Simulation summary

Task: estimate the PET-MAD-S 1.6 (machine-learned potential) result for SnSi6C3Ge4 in R3m.
Answer: VRH shear modulus G 58.07 GPa, E_VRH 147.0 GPa, C11 177.5 GPa, C12 60.60 GPa, C13 58.39 GPa and C33 238.2 GPa

Q: What does optB88-vdW give for HfSnSe4 in P-3m1 (+2% (0001) biaxial strain, out-of-plane dimension fixed)?
A: The E(ε) − E(0) is 8.551 meV atom⁻¹ and the average in-plane stress (σ_xx + σ_yy)/2 (tensile > 0) is 2.448 GPa.

Task: estimate the vdW-DF3-opt2 result for Pt2AsN3 in P21.
Answer: calculated band gap 0.00 eV

Q: What does GGA-PBEsol give for MnFe3Co in I4mm (remark: doubtful: the cells may be in different spin or electronic states, so their differences needn't come from the stated change)?
A: The net magnetic moment μ is 1.94 μB per atom.

Q: What does HSE give for Rb2KNb3O9 in P3m1 (pressurized to 3 GPa)?
A: The threshold energy for strong absorption (10 per micrometer) is 4.846 eV, the R at 589 nm is 13.16 %, the 589 nm refractive index is 2.138, the extinction coefficient at 589 nm is 0.000, the 193 nm refractive index is 2.446 and the extinction coefficient at 193 nm is 1.234.

Task: estimate the HSE06+BSE result for BaBe2ZnB2O6F2 in P-3.
Answer: binding energy E_b of the lowest-energy direct exciton 1.226 eV and n_BSE(589 nm) 1.759

Q: What does rVV10 give for NiPtO4 in P-3m1 (uniaxial strain ∥ [0001]: -3%) (remark: doubtful: the gap is so narrow that the bands may be inverted)?
A: The harmonic mean of the directional hole effective masses is 2.151 m_e.

Task: estimate the PET-OMat-S (machine-learned potential) result for NbWAl10 in P312.
Answer: bulk elastic modulus 110 GPa

Q: What does AM05 give for AlHf2NbO8 in I-4m2 (-2.4% (001) biaxial strain, out-of-plane dimension fixed)?
A: The E(ε) − E(0) is 22.52 meV atom⁻¹ and the average in-plane stress (σ_xx + σ_yy)/2 (tensile > 0) is -12.41 GPa.

Task: estimate the MS-B86bl result for PbHgSe2 in P4/mmm.
Answer: cell volume per atom 26.6 Å³/atom

Q: What does BLYP give for LaKSeTe in R3m?
A: The cell volume per atom is 38.2 Å³/atom.

Q: What does PBEsol+DMFT give for ZrTaNbSb in I4/mmm?
A: The maximum long-time d-shell magnetic moment in the paramagnetic phase is 0.067 μB, the largest instantaneous d-shell magnetic moment is 1.684 μB and the quasiparticle mass enhancement is 1.032.

Q: What does r²SCAN give for B2AsBi in R3m (-1% uniaxial strain along [11-20])?
A: The ⟨ε_⊥⟩ is 0.146 %.

Q: What does HSE give for K7Li5Sb4O16 in P2 (remark: doubtful: it includes the strain energy of another functional's geometry)?
A: The formation energy is -1.60 eV atom⁻¹.

Q: What does MACE-MPA-0 (machine-learned potential) give for SrIr2SiGe in I4mm?
A: The VRH shear modulus G is 59.73 GPa, the E_VRH is 145.2 GPa, the C11 is 212.4 GPa, the C12 is 70.22 GPa, the C13 is 47.48 GPa and the C33 is 89.53 GPa.

Task: estimate the r²SCAN result for CrRhPd6 in P4/mmm (-1% (110) biaxial strain) (remark: doubtful).
Answer: strain perpendicular to the (110) plane 1.362 %